First-principles data

1. NbGa2 (Pnma): DFT (r2SCAN) ρ_calc 8.01 g cm⁻³, formation energy with respect to competing phases 0 meV per atom, E_coh 4.41 eV/atom, density of states at the Fermi level 0.33 per eV per atom
2. Cl6GaRh (Fdd2): DFT (r2SCAN) ρ_calc 3.46 g cm⁻³, formation energy with respect to competing phases -6 meV per atom, E_coh 3.09 eV/atom